formula, symmetry, functional, result
Sc3NiSn2, "Pnma, No. 62", r2SCAN meta-GGA, per-atom electron population of the occupied Sc(3d) states 1.8; centroid of the occupied Sc 3d PDOS (EF = 0) -1.78 eV; per-atom electron population of the occupied Ni(3d) states 8.9; centroid of the occupied Ni 3d PDOS (EF = 0) -2.05 eV; per-atom electron population of the occupied Sn(5s) states 1.4; centroid of the occupied Sn 5s PDOS (EF = 0) -7.92 eV
FeRhSi, P4/nmm, r2SCAN meta-GGA, per-atom electron population of the occupied Fe(3d) states 6.7; centroid of the occupied Fe 3d PDOS (EF = 0) -3.19 eV; per-atom electron population of the occupied Rh(4d) states 8.4; centroid of the occupied Rh 4d PDOS (EF = 0) -3.19 eV; per-atom electron population of the occupied Si(3p) states 2.9; centroid of the occupied Si 3p PDOS (EF = 0) -4.70 eV
Au3InGaSb, "P2_1/m, No. 11", r2SCAN meta-GGA, per-atom electron population of the occupied Ga(4s) states 1.4; centroid of the occupied Ga 4s PDOS (EF = 0) -6.14 eV; per-atom electron population of the occupied Ga(4p) states 2.0; centroid of the occupied Ga 4p PDOS (EF = 0) -4.34 eV; per-atom electron population of the occupied Sb(5s) states 1.8; centroid of the occupied Sb 5s PDOS (EF = 0) -9.17 eV
Th3Ir2Ge4, "C2/m, No. 12", r2SCAN meta-GGA, per-atom electron population of the occupied Ge(4s) states 1.3; centroid of the occupied Ge 4s PDOS (EF = 0) -9.04 eV; per-atom electron population of the occupied Ge(4p) states 2.8; centroid of the occupied Ge 4p PDOS (EF = 0) -3.19 eV
BaPd12B6, "R-3m, No. 166", r2SCAN meta-GGA, per-atom electron population of the occupied Ba(5p) states 6.0; centroid of the occupied Ba 5p PDOS (EF = 0) -13.55 eV; per-atom electron population of the occupied Pd(4d) states 9.2; centroid of the occupied Pd 4d PDOS (EF = 0) -3.65 eV; per-atom electron population of the occupied B(2p) states 2.3; centroid of the occupied B 2p PDOS (EF = 0) -4.44 eV
Ba2PrSbO6, Fm-3m, r2SCAN meta-GGA, per-atom electron population of the occupied Sb(5p) states 1.1; DOS-weighted average of E − E_VBM over occupied Sb 5p states -3.80 eV; per-atom electron population of the occupied O(2p) states 5.1; DOS-weighted average of E − E_VBM over occupied O 2p states -1.55 eV
Sr3GeP4, "Pnma, No. 62", r2SCAN+rVV10, per-atom electron population of the occupied Ge(4s) states 1.3; DOS-weighted average of E − E_VBM over occupied Ge 4s states -9.61 eV; per-atom electron population of the occupied Ge(4p) states 2.5; per-atom electron population of the occupied P(3p) states 4.2; DOS-weighted average of E − E_VBM over occupied P 3p states -2.12 eV
Cs2Th(AsO4)2, "I4_1/amd, No. 141", r2SCAN meta-GGA, per-atom electron population of the occupied As(4s) states 0.5; DOS-weighted average of E − E_VBM over occupied As 4s states -7.61 eV; per-atom electron population of the occupied As(4p) states 1.2; DOS-weighted average of E − E_VBM over occupied As 4p states -4.03 eV; per-atom electron population of the occupied O(2p) states 4.9; DOS-weighted average of E − E_VBM over occupied O 2p states -1.75 eV
Ba3Mo2O8, "C2, No. 5", r2SCAN+U, per-atom electron population of the occupied Ba(5p) states 5.9; DOS-weighted average of E − E_VBM over occupied Ba 5p states -12.88 eV; per-atom electron population of the occupied Mo(4d) states 3.6; DOS-weighted average of E − E_VBM over occupied Mo 4d states -5.42 eV; per-atom electron population of the occupied O(2p) states 4.9; DOS-weighted average of E − E_VBM over occupied O 2p states -4.30 eV
NiNpMoO6, "P-31c, No. 163", r2SCAN+U, per-atom electron population of the occupied Mo(4d) states 3.6; DOS-weighted average of E − E_VBM over occupied Mo 4d states -3.76 eV; per-atom electron population of the occupied O(2p) states 4.7; DOS-weighted average of E − E_VBM over occupied O 2p states -3.74 eV
La2Au5Al3, "Ibam, No. 72", r2SCAN meta-GGA, per-atom electron population of the occupied La(5d) states 2.1; centroid of the occupied La 5d PDOS (EF = 0) -2.54 eV; per-atom electron population of the occupied La(4f) states 0.2; centroid of the occupied La 4f PDOS (EF = 0) -2.14 eV; per-atom electron population of the occupied Au(5d) states 9.6; centroid of the occupied Au 5d PDOS (EF = 0) -5.13 eV
Hf4Al2CN, P-3m1, r2SCAN meta-GGA, per-atom electron population of the occupied Hf(5d) states 2.9; centroid of the occupied Hf 5d PDOS (EF = 0) -2.79 eV; per-atom electron population of the occupied Al(3p) states 2.2; centroid of the occupied Al 3p PDOS (EF = 0) -2.53 eV; per-atom electron population of the occupied C(2p) states 3.3; centroid of the occupied C 2p PDOS (EF = 0) -3.42 eV